| formula | system | theory | remark | increase in resistance-area product over the clean boundary [fΩ m²] | area-normalized resistance [fΩ m²] | mean probability of electron backscattering at the interface [%] | ballistic Landauer conductance per unit area [×10¹⁵ S/m²] |
|---|---|---|---|---|---|---|---|
| Ru-site Al in the Σ5 (310)/[001] symmetric tilt GB of RuAl with the CsCl structure | solute concentration per unit boundary area: 1.18 nm⁻² | LAK + Landauer transport | the same calculation in r2SCAN missed its lab check on pure metals' clean boundaries; may not be converged | -0.12 | 2.45 | 76.1 | 0.3107 |
| Ag at the Σ5 (210)[001] symmetric tilt grain boundary in fcc Cu | substituting for Cu, 7.0 solute atoms per nm² | PBEsol + Landauer transport | the same calculation in r2SCAN missed its lab check on pure metals' clean boundaries | 0.098 | 0.238 | 21.6 | 0.9087 |
| S solute at the Σ9 (114)[1-10] STGB in bcc Mo | interstitial, 4.75 solute atoms/nm² | r2SCAN + Landauer transport | this method missed its lab check on pure metals' clean boundaries; the solute changed the boundary's structure; may not be converged | 0.31 | 1.20 | 59.6 | 0.4965 |
| Σ3 (112)[1-10] symmetric tilt grain boundary of CsCl-structured NiAl with N in interstitial sites | solute concentration per unit boundary area: 2.49 nm⁻² | PBEsol + Landauer transport | the same calculation in r2SCAN missed its lab check on pure metals' clean boundaries | 0.404 | 0.685 | 41.8 | 0.6112 |
| H at the (10-13)[1-210] symmetric tilt boundary in hexagonal close-packed Ru | interstitial, 1.5 solute atoms/nm² | PBEsol + Landauer transport | the same calculation in r2SCAN missed its lab check on pure metals' clean boundaries; may not be converged | 0.004 | 0.325 | 36.3 | 1.116 |
| Al_Co substitution at the Σ11 (113)[1-10] STGB in CaF2-type CoSi2 | solute concentration per unit boundary area: 2.13 nm⁻² | r2SCAN + Landauer transport | this method missed its lab check on pure metals' clean boundaries; may not be converged | 0.32 | 2.31 | 64.9 | 0.2814 |
| Sn at the Σ5 (210)[001] symmetric tilt grain boundary in fcc Ir | substitutional (Ir replaced), solute loading 6.05 atoms per nm² | r2SCAN + Landauer transport | this method missed its lab check on pure metals' clean boundaries; may not be converged | 0.497 | 0.952 | 66.1 | 0.6945 |
| substitutional Mn on Cu sites at the θ-CuAl2 (112)[1-10] symmetric tilt boundary | solute concentration per unit boundary area: 1.21 nm⁻² | r2SCAN + Landauer transport | this method missed its lab check on pure metals' clean boundaries; may include another fault beside the boundary; a lower structure may exist; the functionals differ widely on the added resistance; what a magnetic solute adds depends strongly on the functional; the functionals differ on the solute's moment; may not be converged | 0.143 | 0.730 | 42.1 | 0.5762 |
| Co on the Al site at the Σ5 (210)[001] symmetric tilt grain boundary of L1_2 Al3Sc | solute concentration per unit boundary area: 0.89 nm⁻² | r2SCAN + Landauer transport | this method missed its lab check on pure metals' clean boundaries; may not be converged | 0.57 | 2.10 | 54.8 | 0.2605 |
| Si at the Σ11 (113)[1-10] symmetric tilt grain boundary in fcc Rh | substituting for Rh, 8.35 solute atoms per nm² | LAK + Landauer transport | the same calculation in r2SCAN missed its lab check on pure metals' clean boundaries; the solute changed the boundary's structure; may not be converged | 0.333 | 0.519 | 55.3 | 1.065 |
| MoSi2 (C11b structure) with Mo replaced by Al at the (112)[1-10] STGB | solute concentration per unit boundary area: 4.89 nm⁻² | PBEsol + Landauer transport | the same calculation in r2SCAN missed its lab check on pure metals' clean boundaries; may not be converged; sensitive to the cell, as the crystal has few channels | -1.8 | 11.9 | 63.2 | 0.05324 |